We ran a mean-field microkinetic model on rev-vdW-DF2 (worse than guessing on published processes) on plasma-free ALD of iridium on (111)-oriented iridium using cyclopentadienyliridium dicarbonyl and then N2H4 (doses: 10 Pa for 2 s then 100 Pa for 10 s, with 5 s purges) (remark: this model missed its lab check; the precursor already loosens a ligand as it lands; the model has no sink for the precursor's carbon, so any that stays limits growth; self-limited growth; the cycles swing, perhaps falsely, and their mean is taken) and found that its net Ir growth per cycle at 400 °C is 3.6 atoms/nm².

When IrSi deposition on the Si-terminated (011) face of IrSi (indexed with b < a < c) by thermal ALD with successive exposures to IrH(PF3)4, Si2Cl6 and H2 (doses: 10 Pa for 2 s then 100 Pa for 10 s then 100 Pa for 10 s, with 5 s purges) is calculated with a mean-field microkinetic model on r2SCAN+rVV10//rev-vdW-DF2 (worse than guessing on published processes) (remark: this model missed its lab check; growth from the precursor alone may be false; some by-products' volatility is assumed; saturation is unsure, as dense layers rebuild the surface; no growth of IrSi, with solid IrP2 favoured; that may be false, as this functional puts deposition too far uphill), the net Ir growth per cycle at 100 °C is 0.00 atoms/nm² and the net Si growth per cycle at 100 °C is 0.00 atoms/nm².